{"formula": "a-GeSe2", "case": "one H2 molecule", "xc": "rev-vdW-DF2 on r²SCAN+rVV10 geometries", "remark": "not checked against measurements; a learned potential made the glass", "median permeation barrier over 5 cells (highest point on the lowest-barrier path through the glass, relative to the free gas) [eV]": 0.32, "median diffusion barrier over 5 cells (highest point on the lowest-barrier path through the glass, relative to the lowest-energy site) [eV]": 0.47}
{"formula": "a-GeS2", "case": "one N2 molecule", "xc": "rev-vdW-DF2 on r²SCAN+rVV10 geometries", "remark": "not checked against measurements; a learned potential made the glass; in some cells the top is approximate, as no saddle converged, or one of the path's saddles is unconfirmed, so the barrier may be too low, or the energy may include a settling of the glass", "median permeation barrier over 5 cells (highest point on the lowest-barrier path through the glass, relative to the free gas) [eV]": 0.49, "median diffusion barrier over 5 cells (highest point on the lowest-barrier path through the glass, relative to the lowest-energy site) [eV]": 0.67}